{"compound": "bare CoSi2(111), ending in a Si-Co-Si trilayer", "system": "C atom (bonded to 3 H and C; one of 6 alike) of intact adsorbed SiH2(NHtBu)2, coverage 0.91 per nm²", "method": "r²SCAN+rVV10", "remark": "at best metastable, as a reacted form is lower", "C-H bond distance [Å]": 1.09, "C-C bond distance [Å]": 1.52, "perpendicular height above the outermost heavy atom of the adsorbate-free substrate [Å]": 3.1}